ωB97M-V//r2SCAN+rVV10 predicts that the ligand transfer O* + SOBr2 → O-SOBr* + Br*, which hands Br to a top Si atom (originally bonded to 4 O) on amorphous SiO2 at a free-OH density of 1.4 nm⁻² (1.45 nm² surface cell) (remark: not checked against measurements; one patch of a glass that a learned potential made; the site is in a strained three-membered ring; the surface is metastable, as it has a lower form) has a reactant adsorption energy before reaction (negative means binding) of -0.94 eV and a reaction energy from the separated reactants to the product of -1.22 eV.